First-principles data

formula, symmetry, system, functional, εzz (z normal to the (0001) plane) [%]
hexagonal Laves phase Os₂Zr, -, "(0001) biaxial strain, ε = -2.4%", r²SCAN, 2.435
Na₆PBi, "R3̄m, no. 166", "(0001) biaxial strain, ε = +3.6%", PBEsol, -0.407